Simulation summary

[B3LYP-D4/C-PCM] third transition state in the aqueous cleavage of the Si-N bond of Si(NH2)3-N(SiH3)2 (a cluster model of silicon nitride) by HF with H3PO4, 3 further explicit waters, etchant at 1 mol/L, its parts already together, associative path; at this point: Si-O forms and H transfer: Si-N distance (bond to the leaving group) = 1.756 Å, magnitude of the imaginary frequency = 48 cm-1, Si-O distance (forming bond) = 2.646 Å, angle between the forming bond and the bond to the leaving group = 170 degrees
[B3LYP-D4/C-PCM] third transition state in the aqueous cleavage of the Si-N bond of Si(NH2)F2-NHSiH3 (a cluster model of silicon nitride) by two HF, 3 further explicit waters, etchant at 1 mol/L, its parts already together, associative path; at this point: 2 H transfers: Si-N distance (bond to the leaving group) = 1.826 Å, magnitude of the imaginary frequency = 510 cm-1